DFT results

When AgVO3 (space group Cm) is calculated with GGA-PBEsol, the computed smallest direct gap is 2.212 eV.